Simulation summary

Compound  Space group  Theory  Result
InV4Te8  F-43m  hybrid DFT (HSE06)  calculated electronic band gap 0.25 eV
BaPd₂Zn₉  I4₁/amd, #141  DFT (r2SCAN)  principal component of the electric field gradient at the barium site 0.28 ×10²¹ V/m²; asymmetry parameter η of the Ba EFG tensor 0.00; unsigned quadrupole coupling constant (QCC) of Ba 1.59 MHz; max. NQR freq. (Ba) 0.793 MHz; principal component of the electric field gradient at the palladium site 4.94 ×10²¹ V/m²; asymmetry parameter η of the Pd EFG tensor 0.42
Ag(HF₂)F₃  P1̄, #2  r2SCAN+rVV10  me* 0.43 m₀
PdC10N2H8I2Cl2  P-1  r2SCAN+rVV10 shifted to the HSE06 gap  RI at 589 nm (almost normal to the bc plane) 1.76; RI at 589 nm (vibration direction 5° from b) 1.98; n(589 nm) at 11° from c 2.17
Zr₄FeCoP₂  Pm, #6  DFT (r2SCAN)  second-order elastic constant C44 104 GPa; second-order elastic constant C55 82.1 GPa; second-order elastic constant C66 98.7 GPa; second-order elastic constant C15 -4.9 GPa; second-order elastic constant C25 6.8 GPa; second-order elastic constant C35 -9.1 GPa
TaNb₁₂Bi₃  Pmmm, #47  DFT (r2SCAN)  C_abs/V of a small sphere in water (400–700 nm) 11 μm²/μm³; C_abs/V of a small sphere in water (700–1350 nm) 3.5 μm²/μm³
Pt3Bi2Te2  C2/m  DFT (r2SCAN)  D(EF) 0.51 per eV per atom
In₄SnBr₆  P4/mnc, #128  r2SCAN+rVV10  average Bader volume of In 29.0 Å^3; average Bader volume of Sn 21.5 Å^3; average Bader volume of Br 34.8 Å^3